Ga2Ge2Y5 (Cm, monoclinic)
functional: optB88-vdW
remark: doubtful: it includes the strain energy of another functional's geometry
energy of mixing from Y5Ga4 and Y5Ge4 in the C2/m structure: -18.58 meV/atom